At the HSE06 on r²SCAN geometries level, an O atom (bonded to 3 In; 3.26 Å from the defect) at an O vacancy holding one H (charge +1; as H on metal; the missing O was bonded to 4 In; nearest metals In at 2.2 Å, In at 2.3 Å, In at 2.5 Å, In at 2.5 Å and Ga at 3.5 Å) in low-density amorphous InGaZnO$_{4}$ (5.53 g/cm³) (remark: such values missed their lab check; a learned potential made the glass) shows a ¹⁷O C_Q of 5.52 MHz.